polar Pca2₁ HfO$_{2}$ with cation-site fractions of 6.25% Y and 3.12% Mo, stress-free, one quasi-random Hf29Y2MoO64 cell by r²SCAN+rVV10 → Q$_{Bader}$(Y), mean 2.25 e, Q$_{Bader}$(Hf), mean 2.73 e, Q$_{Bader}$(Mo), mean 2.85 e, Q$_{Bader}$(O), mean -1.35 e
monoclinic (P21/c) HfO2 with Y on 6.25% of the cation sites and P on 6.25% of the cation sites, stress-free, one quasi-random Hf28Y2P2O64 cell by r²SCAN+rVV10 → Q$_{Bader}$(Y), mean 2.24 e, Q$_{Bader}$(Hf), mean 2.72 e, Q$_{Bader}$(P), mean 3.86 e, Q$_{Bader}$(O), mean -1.38 e
non-polar orthorhombic Hf$_{0.5}$Zr$_{0.5}$O$_{2}$ (space group Pbcn) co-doped with 6.25 cat.% Y and 6.25 cat.% Ta, clamped to the polar phase's (001) plane at -2% biaxial strain, in its own lowest orientation, one quasi-random Hf14Zr14Y2Ta2O64 cell by r²SCAN+rVV10 → Q$_{Bader}$(Y), mean 2.26 e, Q$_{Bader}$(Hf), mean 2.73 e, Q$_{Bader}$(Zr), mean 2.70 e, Q$_{Bader}$(Ta), mean 3.05 e, Q$_{Bader}$(O), mean -1.35 e